{"formula": "BiLiTe2", "sg": "#8", "xc": "r2SCAN+D4", "total magnetic moment per atom [Bohr magnetons per atom]": 0.0}